HSE06 gives O on N's site with added H near the interface of Al2SiO5 on GaN(0001) (4.1 Å deep in GaN, interface 1, Ga-face (0001) GaN/Al2SiO5) (remark: one site in one model; not checked against measurements) a binding energy (positive if bound) relative to interstitial H 5.1 Å into the GaN (Fermi level at the CBM of GaN) of 1.01 eV.